Simulation summary

Ni2Se3 (R-3c), neutral Se interstitial, 30-atom supercell, Ni-rich conditions | optB86b-vdW (remark: doubtful: it includes the strain energy of another functional's geometry) | ΔE_f 2.55 eV
Hf3SnSe8 (P2/m), neutral H interstitial, 24-atom cell, from the pure elements | MACE-MPA-0+D3(BJ) (machine-learned potential) | ΔE_f 0.23 eV
La2Ag3Zn4In (P-4m2), neutral La-on-Ag antisite defect (4-fold site), 30-atom cell, μ_i = μ_i(pure element) | PBEsol | ΔE_f 0.80 eV
TaNb3N4 (Amm2), neutral Ta-on-Nb antisite defect (site 2 of 3), 24-atom cell, μ_i = μ_i(pure element) | r2SCAN | ΔE_f -0.01 eV
Ca2Au2PSb (P3m1), neutral missing Ca atom (site 2 of 2), 24-atom cell, μ_i = μ_i(pure element) | PBEsol (remark: doubtful) | ΔE_f 2.93 eV
RuAsP (P2/m), neutral As vacancy, 24-atom cell, from the pure elements | MACE-MPA-0+D3(BJ) (machine-learned potential) | ΔE_f 3.13 eV
MgB2S4 (I4/m), neutral missing B atom, 56-atom cell, μ_i = μ_i(pure element) | r2SCAN+D3(BJ)-ATM (remark: doubtful) | ΔE_f 4.43 eV
NbPd9Al2 (P4/mmm), neutral Pd vacancy (site 2 of 4), 48-atom cell, from the pure elements | r2SCAN | ΔE_f 1.63 eV
CrTiTaC3 (Cm), neutral missing Ta atom (site 2 of 2), 24-atom cell, μ_i = μ_i(pure element) | r2SCAN (remark: doubtful) | ΔE_f 6.78 eV
KNaHgTe2 (I-4m2), neutral missing K atom, 25-atom cell, μ_i = μ_i(pure element) | MACE-MPA-0 (machine-learned potential) | ΔE_f 2.11 eV
Ag5Cu6Al (Cm), neutral Ag-on-Cu antisite defect (site 1 of 6), 36-atom cell, μ_i = μ_i(pure element) | PBEsol | ΔE_f 0.31 eV
Ta2V3Ni (R-3m), neutral Ta-on-vanadium antisite defect, 24-atom cell, μ_i = μ_i(pure element) | LDA (remark: doubtful: it includes the strain energy of another functional's geometry) | ΔE_f 0.24 eV
Zr3Co2Cu3 (P31m), neutral Cu-on-Zr antisite defect, 24-atom cell, μ_i = μ_i(pure element) | rev-vdW-DF2 (remark: doubtful: it includes the strain energy of another functional's geometry) | ΔE_f 1.64 eV
Ca2LaCu4Si4 (Immm), neutral Cu-on-Si antisite (3-fold site), 33-atom cell, from the pure elements | r2SCAN+SOC (remark: doubtful: it includes the strain energy of another functional's geometry) | ΔE_f 1.37 eV
RuPt2Ni2Al5 (P4mm), neutral Ni vacancy (14-fold site), 40-atom cell, from the pure elements | r2SCAN | ΔE_f 1.31 eV
La2MnIr3P4 (P-4m2), neutral Mn-on-P antisite defect (site 1 of 3), 30-atom cell, μ_i = μ_i(pure element) | mBEEF (remark: doubtful: it includes the strain energy of another functional's geometry) | ΔE_f -0.52 eV
Cd6SSe2Te3 (C222), neutral missing Cd atom (next to 2 Se and 2 Te), 24-atom cell, μ_i = μ_i(pure element) | LDA (remark: doubtful: it includes the strain energy of another functional's geometry) | ΔE_f 2.87 eV
Ga2Al4N5As (Cm), neutral missing N atom (site 3 of 5), 24-atom cell, μ_i = μ_i(pure element) | PET-OMAD-S (machine-learned potential) | ΔE_f 2.48 eV
BaY2O4 (barium yttrium oxide) (Fd-3m), neutral missing Ba atom, 28-atom cell, μ_i = μ_i(pure element) | PBEsol | ΔE_f 8.80 eV
Cd2Zn3SSe4 (R3m), neutral Zn vacancy (site 1 of 3), 30-atom cell, from the pure elements | r2SCAN+D3(BJ) (remark: doubtful: it includes the strain energy of another functional's geometry) | ΔE_f 3.82 eV
Al5PSb4 (Imm2), neutral Sb-on-P antisite defect, 70-atom cell, μ_i = μ_i(pure element) | LAK (remark: doubtful: it includes the strain energy of another functional's geometry) | ΔE_f 0.98 eV
WCrB (Immm), neutral missing W atom, 30-atom cell, μ_i = μ_i(pure element) | PET-OMat-S (machine-learned potential) | ΔE_f 3.98 eV
ZrNb5N6 (P-6m2), neutral N vacancy (site 3 of 3), 48-atom cell, from the pure elements | r2SCAN | ΔE_f 3.34 eV
Y4Se5Te (C2/m), neutral missing Se atom (site 2 of 3), 30-atom cell, μ_i = μ_i(pure element) | HSE06 (remark: doubtful: it includes the strain energy of another functional's geometry) | ΔE_f 3.41 eV
SrPd2Au4 (I4/mmm), neutral Pd vacancy, 28-atom cell, from the pure elements | r2SCAN | ΔE_f 1.29 eV
Cd3Zn5S2Te6 (Cm), neutral O interstitial, 32-atom cell, from the pure elements | r2SCAN | ΔE_f -0.63 eV
TiTe (I41md), neutral Ti vacancy, 36-atom cell, Te-rich | PET-OMAD-S+D3(BJ) (machine-learned potential) | ΔE_f -0.23 eV
Sc3HfAl8 (P3m1), neutral missing Sc atom (next to 12 Al, 1 Hf and 3 Sc), 36-atom cell, μ_i = μ_i(pure element) | LDA (remark: doubtful: it includes the strain energy of another functional's geometry) | ΔE_f 2.91 eV
Ba2Mg4Sn3Ge (P-4m2), neutral Sn vacancy (4-fold site), 30-atom cell, from the pure elements | SOGGA (remark: doubtful: it includes the strain energy of another functional's geometry) | ΔE_f 1.05 eV
YCu2Zn (Pnma), neutral Y-on-Cu antisite (9-fold site), 32-atom cell, from the pure elements | OFR2 (remark: doubtful: it includes the strain energy of another functional's geometry) | ΔE_f 1.59 eV
Ti3Pt4Si4 (C2/m), neutral Pt interstitial, 33-atom cell, from the pure elements | PBEsol | ΔE_f 1.08 eV
Sr2In (I4/mmm), neutral missing In atom, 27-atom supercell, In-rich conditions | AM05 (remark: doubtful: it includes the strain energy of another functional's geometry) | ΔE_f 1.79 eV